Relaxed structures from a DFT study of SiH3SiHSiH3 adsorbed on Co/Si-terminated CoSi(100) precovered with 1.3 iPr-amd per nm²

They can include metastable forms and reference structures, such as a clean host or a free molecule. Learned potentials proposed many of the starting structures, and made any amorphous part.

A slab (C16Co64H41N4Si67), relaxed in rev-vdW-DF2 with the first 64 atoms held:
192
Lattice="12.4992 0 0 0 12.4992 0 0 0 25" pbc="T T F"
Co 0 2.219 6
Co 6.25 2.219 6
Co 3.125 5.344 6
Co 9.374 5.344 6
Co 0 8.469 6
Co 6.25 8.469 6
Co 3.125 11.594 6
Co 9.374 11.594 6
Si 0.983 0 6.055
Si 7.232 0 6.055
Si 4.107 3.125 6.055
Si 10.357 3.125 6.055
Si 0.983 6.25 6.055
Si 7.232 6.25 6.055
Si 4.107 9.374 6.055
Si 10.357 9.374 6.055
Si 4.687 0.58 6.874
Si 10.937 0.58 6.874
Co 2.468 1.562 6.929
Co 8.718 1.562 6.929
Si 1.562 3.704 6.874
Si 7.812 3.704 6.874
Co 5.593 4.687 6.929
Co 11.842 4.687 6.929
Si 4.687 6.829 6.874
Si 10.937 6.829 6.874
Co 2.468 7.812 6.929
Co 8.718 7.812 6.929
Si 1.562 9.954 6.874
Si 7.812 9.954 6.874
Co 5.593 10.937 6.929
Co 11.842 10.937 6.929
Co 4.687 2.468 8.21
Co 10.937 2.468 8.21
Co 1.562 5.593 8.21
Co 7.812 5.593 8.21
Co 4.687 8.718 8.21
Co 10.937 8.718 8.21
Co 1.562 11.842 8.21
Co 7.812 11.842 8.21
Si 0.58 1.562 8.264
Si 6.829 1.562 8.264
Si 3.704 4.687 8.264
Si 9.954 4.687 8.264
Si 0.58 7.812 8.264
Si 6.829 7.812 8.264
Si 3.704 10.937 8.264
Si 9.954 10.937 8.264
Co 5.344 0 9.139
Co 11.594 0 9.139
Si 3.125 0.983 9.084
Si 9.374 0.983 9.084
Co 2.219 3.125 9.139
Co 8.469 3.125 9.139
Si 0 4.107 9.084
Si 6.25 4.107 9.084
Co 5.344 6.25 9.139
Co 11.594 6.25 9.139
Si 3.125 7.232 9.084
Si 9.374 7.232 9.084
Co 2.219 9.374 9.139
Co 8.469 9.374 9.139
Si 0 10.357 9.084
Si 6.25 10.357 9.084
Co 0.014 2.222 10.424
Co 6.267 2.218 10.419
Co 3.136 5.348 10.424
Co 9.397 5.347 10.429
Co 0.007 8.468 10.425
Co 6.265 8.457 10.413
Co 3.134 11.601 10.42
Co 9.389 11.595 10.425
Si 0.981 0.006 10.49
Si 7.242 0 10.493
Si 4.112 3.121 10.479
Si 10.36 3.115 10.501
Si 0.978 6.251 10.491
Si 7.248 6.25 10.491
Si 4.106 9.377 10.474
Si 10.354 9.368 10.497
Si 4.695 0.559 11.292
Si 10.954 0.558 11.336
Co 8.753 1.518 11.335
Si 1.576 3.685 11.31
Si 7.83 3.7 11.281
Co 5.609 4.673 11.312
Co 11.842 4.69 11.347
Si 4.717 6.816 11.284
Si 10.956 6.809 11.343
Co 2.437 7.819 11.338
Co 8.743 7.777 11.342
Si 1.569 9.947 11.296
Si 7.81 9.959 11.281
Co 5.602 10.91 11.283
Co 11.837 10.937 11.334
Co 2.46 1.558 11.353
Co 10.974 2.449 12.617
Co 4.73 2.461 12.583
Co 1.587 5.57 12.605
Co 7.876 5.622 12.608
Co 4.71 8.707 12.568
Co 10.955 8.705 12.613
Co 1.599 11.822 12.596
Co 7.863 11.882 12.619
Si 6.851 1.536 12.795
Si 3.733 4.604 12.802
Si 6.83 7.777 12.8
Si 0.592 1.488 12.854
Si 9.981 4.682 12.858
Si 0.554 7.734 12.889
Si 3.734 10.89 12.852
Si 9.967 10.934 12.856
Co 8.473 3.086 13.341
Co 8.416 9.347 13.344
Si 0.071 3.988 13.432
Si 6.373 4.035 13.431
Si 3.153 7.151 13.375
Si 0.054 10.242 13.418
Si 6.31 10.32 13.422
Co 5.328 12.435 13.402
Si 3.234 0.879 13.452
Co 5.35 6.122 13.483
Si 9.512 0.925 13.641
Co 2.256 3.009 13.587
Si 9.496 7.215 13.617
Co 2.22 9.293 13.551
Co 11.619 12.352 13.592
Co 11.596 6.087 13.652
H 1.965 2.424 14.961
H 2.185 9.89 14.96
H 5.592 6.393 15.056
H 7.936 8.721 15.105
H 7.509 1.628 15.189
Si 3.991 6.023 15.322
N 9.308 7.227 15.428
H 0.982 11.936 15.411
N 11.527 0.015 15.527
N 9.358 0.837 15.473
Si 2.893 8.333 15.527
Si 3.116 3.785 15.562
N 11.306 6.074 15.605
H 11.646 3.342 15.832
H 0.678 5.274 15.75
H 10.023 9.806 15.86
H 4.352 3.055 16.027
C 8.462 8.3 16.01
C 8.099 1.348 16.081
H 7.119 11.917 16.113
C 10.455 0.447 16.18
C 10.217 6.551 16.183
H 4.082 8.966 16.193
H 12.29 9.94 16.157
C 0.269 12.068 16.238
H 8.839 3.38 16.272
C 12.314 5.343 16.427
H 6.915 6.889 16.637
H 1.854 8.055 16.558
C 9.285 9.45 16.593
H 0.972 1.578 16.662
C 11.873 3.914 16.748
C 7.238 0.289 16.774
H 2.28 3.861 16.813
H 6.495 8.6 16.846
H 8.616 10.288 16.84
H 6.236 0.713 16.949
C 8.238 2.664 16.856
C 7.314 7.869 16.93
C 0.128 10.691 16.891
H 7.234 3.1 16.988
C 0.943 0.597 17.152
H 1.986 0.278 17.31
H 0.181 3.4 17.287
H 1.112 10.369 17.265
H 10.973 3.891 17.378
H 9.813 9.159 17.515
C 9.854 6.325 17.632
H 0.168 7.175 17.584
C 10.428 0.564 17.684
H 8.832 5.928 17.675
C 0.327 6.092 17.677
H 11.924 10.671 17.736
H 7.624 12.446 17.745
H 1.408 5.92 17.776
H 8.689 2.55 17.852
H 10.818 1.546 17.992
H 7.616 7.832 17.987
H 9.413 0.47 18.073
H 0.479 0.708 18.14
H 10.511 5.618 18.128
H 9.873 7.26 18.209
H 11.043 12.296 18.157
H 12.36 5.751 18.612

A slab (C16Co64H41N4Si67), relaxed in rev-vdW-DF2 with the first 64 atoms held:
192
Lattice="12.4992 0 0 0 12.4992 0 0 0 25" pbc="T T F"
Co 0 2.219 6
Co 6.25 2.219 6
Co 3.125 5.344 6
Co 9.374 5.344 6
Co 0 8.469 6
Co 6.25 8.469 6
Co 3.125 11.594 6
Co 9.374 11.594 6
Si 0.983 0 6.055
Si 7.232 0 6.055
Si 4.107 3.125 6.055
Si 10.357 3.125 6.055
Si 0.983 6.25 6.055
Si 7.232 6.25 6.055
Si 4.107 9.374 6.055
Si 10.357 9.374 6.055
Si 4.687 0.58 6.874
Si 10.937 0.58 6.874
Co 2.468 1.562 6.929
Co 8.718 1.562 6.929
Si 1.562 3.704 6.874
Si 7.812 3.704 6.874
Co 5.593 4.687 6.929
Co 11.842 4.687 6.929
Si 4.687 6.829 6.874
Si 10.937 6.829 6.874
Co 2.468 7.812 6.929
Co 8.718 7.812 6.929
Si 1.562 9.954 6.874
Si 7.812 9.954 6.874
Co 5.593 10.937 6.929
Co 11.842 10.937 6.929
Co 4.687 2.468 8.21
Co 10.937 2.468 8.21
Co 1.562 5.593 8.21
Co 7.812 5.593 8.21
Co 4.687 8.718 8.21
Co 10.937 8.718 8.21
Co 1.562 11.842 8.21
Co 7.812 11.842 8.21
Si 0.58 1.562 8.264
Si 6.829 1.562 8.264
Si 3.704 4.687 8.264
Si 9.954 4.687 8.264
Si 0.58 7.812 8.264
Si 6.829 7.812 8.264
Si 3.704 10.937 8.264
Si 9.954 10.937 8.264
Co 5.344 0 9.139
Co 11.594 0 9.139
Si 3.125 0.983 9.084
Si 9.374 0.983 9.084
Co 2.219 3.125 9.139
Co 8.469 3.125 9.139
Si 0 4.107 9.084
Si 6.25 4.107 9.084
Co 5.344 6.25 9.139
Co 11.594 6.25 9.139
Si 3.125 7.232 9.084
Si 9.374 7.232 9.084
Co 2.219 9.374 9.139
Co 8.469 9.374 9.139
Si 0 10.357 9.084
Si 6.25 10.357 9.084
Co 0.014 2.223 10.415
Co 6.262 2.231 10.419
Co 3.151 5.353 10.426
Co 9.383 5.356 10.421
Co 0.021 8.453 10.421
Co 6.259 8.466 10.434
Co 3.136 11.594 10.426
Co 9.381 11.591 10.42
Si 0.987 0.002 10.485
Si 4.117 3.144 10.488
Si 10.356 3.122 10.488
Si 0.996 6.255 10.488
Si 7.229 6.264 10.492
Si 4.113 9.353 10.514
Si 10.356 9.36 10.473
Si 7.229 12.496 10.489
Si 4.706 0.576 11.273
Si 10.94 0.557 11.283
Co 2.473 1.571 11.325
Co 8.713 1.566 11.341
Si 1.598 3.7 11.282
Si 7.829 3.7 11.309
Co 5.591 4.71 11.342
Co 11.837 4.674 11.321
Si 10.954 6.807 11.312
Si 1.575 9.939 11.289
Si 7.817 9.922 11.333
Co 5.61 10.882 11.345
Co 11.854 10.9 11.276
Si 4.698 6.822 11.356
Co 2.499 7.774 11.351
Co 8.712 7.811 11.354
Co 10.985 2.436 12.599
Co 4.734 2.503 12.603
Co 1.603 5.575 12.589
Co 7.835 5.599 12.607
Co 10.981 8.698 12.575
Co 7.825 11.831 12.582
Co 1.595 11.867 12.608
Co 4.736 8.709 12.653
Si 0.598 1.493 12.837
Si 9.948 4.667 12.818
Si 0.601 7.756 12.831
Si 3.728 10.886 12.82
Si 9.956 10.881 12.771
Si 6.862 1.526 12.856
Si 3.707 4.674 12.88
Si 6.835 7.778 12.893
Co 5.312 12.451 13.343
Si 3.224 0.902 13.403
Si 9.45 0.86 13.45
Si 0.1 3.987 13.375
Si 6.327 4.032 13.418
Co 2.183 9.337 13.384
Si 0.068 10.298 13.391
Co 11.558 12.409 13.387
Co 11.583 6.138 13.544
Si 9.456 7.158 13.462
Co 2.223 2.994 13.554
Co 8.517 3.01 13.565
Co 5.332 6.12 13.623
Co 8.525 9.265 13.568
Si 6.413 10.293 13.64
Si 3.213 7.192 13.66
H 2.699 2.494 14.924
H 7.97 2.694 14.95
H 11.653 6.324 15.149
H 4.925 11.854 15.084
H 10.655 9.44 15.214
H 1.012 7.294 15.334
Si 11.6 4.664 15.405
H 6.977 5.271 15.536
N 3.027 7.093 15.497
H 2.113 9.616 15.45
N 8.655 9.744 15.452
N 6.492 10.578 15.46
Si 1.219 3.352 15.591
Si 9.564 3.404 15.572
N 5.195 6.275 15.554
H 6.965 0.685 16.012
C 5.511 11.553 16.004
C 1.751 7.545 16.114
C 10.003 9.625 16.082
C 7.644 10.278 16.118
H 10.183 11.805 16.142
C 4.142 6.762 16.199
H 7.512 7.53 16.208
H 0.675 2.125 16.267
H 10.031 2.187 16.331
C 6.349 5.714 16.32
C 1.675 9.057 16.311
H 10.015 7.478 16.416
H 0.624 9.368 16.396
H 5.311 1.149 16.458
H 4.17 9.938 16.459
C 6.074 0.362 16.571
H 2.06 4.084 16.599
H 8.801 4.19 16.604
H 5.267 3.87 16.681
C 10.526 10.927 16.712
H 11.627 10.929 16.667
C 4.447 10.909 16.886
H 3.548 11.547 16.921
C 7.275 6.755 16.951
C 10.194 8.403 16.98
C 5.942 4.549 17.229
H 8.213 6.252 17.229
H 2.204 9.395 17.215
H 11.236 8.389 17.331
H 1.554 5.769 17.396
C 1.262 6.825 17.38
H 0.164 6.852 17.382
H 6.841 3.981 17.511
H 6.32 0.295 17.639
C 7.711 10.55 17.602
C 4.141 7.003 17.689
H 10.245 11.056 17.766
H 8.083 11.561 17.813
H 6.893 7.248 17.857
H 3.644 7.953 17.913
H 9.55 8.39 17.87
H 4.786 10.759 17.923
H 5.153 7.054 18.085
H 8.375 9.839 18.097
H 6.718 10.45 18.05
H 5.44 4.861 18.154
H 3.607 6.208 18.224
H 1.602 7.306 18.307

A slab (C16Co64H41N4Si67), relaxed in rev-vdW-DF2 with the first 64 atoms held:
192
Lattice="12.4992 0 0 0 12.4992 0 0 0 25" pbc="T T F"
Co 0 2.219 6
Co 6.25 2.219 6
Co 3.125 5.344 6
Co 9.374 5.344 6
Co 0 8.469 6
Co 6.25 8.469 6
Co 3.125 11.594 6
Co 9.374 11.594 6
Si 0.983 0 6.055
Si 7.232 0 6.055
Si 4.107 3.125 6.055
Si 10.357 3.125 6.055
Si 0.983 6.25 6.055
Si 7.232 6.25 6.055
Si 4.107 9.374 6.055
Si 10.357 9.374 6.055
Si 4.687 0.58 6.874
Si 10.937 0.58 6.874
Co 2.468 1.562 6.929
Co 8.718 1.562 6.929
Si 1.562 3.704 6.874
Si 7.812 3.704 6.874
Co 5.593 4.687 6.929
Co 11.842 4.687 6.929
Si 4.687 6.829 6.874
Si 10.937 6.829 6.874
Co 2.468 7.812 6.929
Co 8.718 7.812 6.929
Si 1.562 9.954 6.874
Si 7.812 9.954 6.874
Co 5.593 10.937 6.929
Co 11.842 10.937 6.929
Co 4.687 2.468 8.21
Co 10.937 2.468 8.21
Co 1.562 5.593 8.21
Co 7.812 5.593 8.21
Co 4.687 8.718 8.21
Co 10.937 8.718 8.21
Co 1.562 11.842 8.21
Co 7.812 11.842 8.21
Si 0.58 1.562 8.264
Si 6.829 1.562 8.264
Si 3.704 4.687 8.264
Si 9.954 4.687 8.264
Si 0.58 7.812 8.264
Si 6.829 7.812 8.264
Si 3.704 10.937 8.264
Si 9.954 10.937 8.264
Co 5.344 0 9.139
Co 11.594 0 9.139
Si 3.125 0.983 9.084
Si 9.374 0.983 9.084
Co 2.219 3.125 9.139
Co 8.469 3.125 9.139
Si 0 4.107 9.084
Si 6.25 4.107 9.084
Co 5.344 6.25 9.139
Co 11.594 6.25 9.139
Si 3.125 7.232 9.084
Si 9.374 7.232 9.084
Co 2.219 9.374 9.139
Co 8.469 9.374 9.139
Si 0 10.357 9.084
Si 6.25 10.357 9.084
Co 0.006 2.224 10.443
Co 6.259 2.222 10.42
Co 3.14 5.345 10.422
Co 9.383 5.333 10.411
Co 0.018 8.463 10.424
Co 6.257 8.468 10.422
Co 3.138 11.596 10.424
Co 9.391 11.596 10.423
Si 0.99 -0.001 10.5
Si 7.232 0.004 10.486
Si 4.11 3.118 10.497
Si 10.361 3.114 10.506
Si 7.226 6.247 10.467
Si 0.992 6.255 10.5
Si 4.103 9.366 10.494
Si 10.361 9.374 10.481
Si 4.71 0.558 11.332
Si 10.947 0.57 11.308
Co 2.505 1.519 11.334
Co 8.727 1.546 11.333
Si 1.587 3.707 11.284
Si 7.821 3.68 11.298
Co 5.593 4.685 11.337
Si 4.696 6.806 11.333
Si 10.951 6.829 11.295
Co 2.49 7.779 11.341
Co 8.725 7.78 11.276
Si 7.822 9.932 11.286
Si 1.572 9.952 11.295
Co 5.589 10.93 11.329
Co 11.856 10.91 11.297
Co 11.849 4.686 11.357
Co 4.726 2.459 12.607
Co 1.634 5.631 12.62
Co 7.837 5.6 12.569
Co 4.699 8.698 12.601
Co 10.969 8.719 12.595
Co 7.843 11.82 12.586
Co 1.625 11.876 12.625
Co 11.009 2.478 12.701
Si 9.935 4.719 12.732
Si 0.632 1.524 12.815
Si 6.845 1.501 12.849
Si 0.599 7.783 12.837
Si 6.827 7.758 12.803
Si 3.732 10.926 12.847
Si 3.742 4.694 12.863
Si 9.986 10.883 12.859
Co 2.234 3.092 13.344
Si 9.428 0.844 13.436
Si 0.138 4.043 13.448
Si 6.336 3.994 13.434
Si 9.419 7.198 13.419
Co 2.201 9.341 13.377
Co 8.445 9.289 13.4
Si 6.321 10.227 13.423
Si 0.083 10.322 13.435
Co 11.571 12.444 13.415
Co 8.506 3.042 13.499
Co 11.57 6.17 13.536
Si 3.27 0.929 13.622
Co 5.393 6.117 13.568
Co 5.376 12.355 13.557
Si 3.263 7.178 13.658
Si 10.305 2.984 14.884
H 8.518 3.279 15.039
H 11.806 6.705 14.962
H 1.213 1.44 15.3
H 7.35 5.786 15.313
N 3.163 0.87 15.447
H 1.222 7.598 15.377
H 2.53 9.717 15.421
H 7.247 11.87 15.378
N 5.325 0.052 15.48
Si 11.07 5.179 15.525
N 5.399 6.38 15.479
N 3.19 7.091 15.501
H 2.524 3.427 15.871
H 7.487 8.064 16.015
C 4.287 0.54 16.139
C 1.94 1.352 16.125
C 2.003 7.709 16.147
C 6.695 6.059 16.153
C 4.341 6.787 16.165
H 5.84 10.021 16.204
C 6.543 12.08 16.197
H 9.942 5.801 16.31
C 2.19 9.213 16.357
H 7.347 1.571 16.523
H 6.139 3.986 16.469
H 12.122 4.922 16.566
C 2.097 2.782 16.663
H 1.238 9.679 16.653
H 0.396 12.419 16.709
C 7.387 7.275 16.778
Si 10.556 1.855 16.937
H 1.114 3.195 16.928
C 6.31 10.739 16.898
H 10.495 0.359 16.988
C 6.634 4.8 17.026
C 1.349 0.304 17.099
C 7.273 0.611 17.056
H 8.402 6.984 17.088
H 2.95 9.444 17.122
H 8.292 0.237 17.219
H 7.277 10.317 17.213
H 2.016 11.939 17.206
H 7.66 4.471 17.255
H 1.5 5.928 17.314
C 1.421 7.021 17.389
H 0.349 7.266 17.439
H 2.748 2.852 17.545
C 4.342 0.812 17.625
H 11.843 2.273 17.562
H 6.881 7.71 17.65
C 4.348 6.892 17.67
H 4.858 1.77 17.797
H 9.483 2.401 17.832
H 5.669 10.814 17.789
H 6.838 0.789 18.047
H 6.102 4.933 17.979
H 3.955 7.862 17.999
H 1.153 0.722 18.098
H 3.352 0.883 18.072
H 3.713 6.107 18.102
H 5.346 6.778 18.083
H 4.894 0.035 18.157
H 1.875 7.354 18.331
